First-principles data

Rh3NiGa2(11-20) slab (P-3m1, No. 164), 4.2-Å-thick slab; HSE06; computed bandgap energy 0.00 eV
VAu5 (P2/m, No. 10); PBEsol; volume per atom 16.6 A^3/atom
Hf2Te3 (R-3, No. 148), selenium dopant on a tellurium site (Se_Te), 1 in every 18 substituted; r2SCAN; substitution energy -0.73 eV
Ti2Mo2N3 (I4/mmm, No. 139), neutral nitrogen monovacancy (V_N) (next to 4 Mo and 2 Ti), cell size N_atoms = 35; MS-PBEl; DOS within ~0.4 eV of EF 0.460 states/eV per atom